Simulation summary

crystal & space group & functional & B$_0$ [GPa] \\
\hline
Ru7RhNi2 & P3m1 & PET-OMat-S (machine-learned potential) & 266 \\